First-principles data

1. Fr2Pu3S6 [C2/m]: r2SCAN+rVV10 electronic DOS at the Fermi energy 0.49 per eV per atom
2. TmNiP [P63/mmc]: DFT-r2SCAN ħω_p (intraband, unscreened) 3.77 eV, minimum unscreened plasma energy over polarizations 3.45 eV, ħω of the lowest plasmon 17.90 eV, localized surface plasmon resonance quality factor −ε1/ε2 at 633 nm 0.04, total solar absorptance of an opaque surface 54 %, VLT (10 nm film) 39 %
3. Ba2LaNbO6 [P21/c]: DFT-r2SCAN barium 5p occupation number per atom 5.9, DOS-weighted average of E − E_VBM over occupied Ba 5p states -10.70 eV, lanthanum 5d occupation number per atom 1.3, DOS-weighted average of E − E_VBM over occupied La 5d states -2.14 eV, lanthanum 4f occupation number per atom 0.3, DOS-weighted average of E − E_VBM over occupied La 4f states -1.10 eV
4. Sc3AsTe2 [C2/m]: DFT-r2SCAN C11 128 GPa, C12 39.2 GPa, C13 48.4 GPa, C22 129 GPa, C23 49.5 GPa, C33 119 GPa